r2SCAN+rVV10 gives Gd-doped antipolar orthorhombic Pbca HfO$_{2}$ with 6.25% Gd on the cation sites and 1.56% charge-compensating O vacancies on the O sites (ε$_{xx}$ = ε$_{yy}$ = -3% referred to the polar phase's (001) plane, this phase's own lowest-energy orientation, one SQS realization, Hf$_{30}$Gd$_{2}$O$_{63}$) an effective coordination number of Gd of 6.9, a mean bond length of Gd of 2.306 Å, an effective coordination number of Hf of 6.6, a mean bond length of Hf of 2.121 Å, an effective coordination number of O of 3.4 and a mean bond length of O of 2.125 Å.